Computed values

Formula & Symmetry & Functional & Remark & Formation energy [eV atom⁻¹] \\
\hline
ordered Ta0.5Nb0.5C & R-3m & SCAN & doubtful: it includes the strain energy of another functional's geometry & -0.65 \\